Simulation summary

* clean Ru(0001), surface Ru atom (bonded to 9 Ru, and to Cl of the adsorbate; level with the adsorbate-free surface's top heavy atom; one of 9 alike) beside the adsorbed product of the step MoCl3* → MoCl2* + Cl* (earlier: MoCl5 dissociates at its bond to Cl, then the fragment gives Cl to the face), coverage 0.99 per nm²: r2SCAN on r2SCAN+rVV10 geometries (remark: the product may have lower forms) ground-state partial charge on Ru from Bader analysis 0.11 e, Bader charge on core-ionised Ru, counting the hole's positive charge -0.18 e, full span of initial-state Ru 3d5/2 XPS shifts within the set of like atoms (highest − lowest) 0.10 eV